## an SnS-type monolayer of SnS, at -2% strain along the zigzag axis with the other axis held, in a form with no polar shift, on the polar form's lattice
DFT-LDA results
remark: not checked against measurements
total energy minus that of the polar form: 1.08 meV per 4-atom cell

## single layer of SnS-type GeSe, at +4% strain along the zigzag axis with the other axis held, in a form with the cell's two metals shifted opposite ways, on the polar form's lattice
r2SCAN meta-GGA results
remark: not checked against measurements
total energy minus that of the polar form: 205.79 meV per 4-atom cell

## an SnS-type monolayer of GeS, at +1% biaxial strain, in a form with the cell's two metals shifted opposite ways, on the polar form's lattice
DFT-LDA results
remark: not checked against measurements
total energy minus that of the polar form: 95.43 meV per 4-atom cell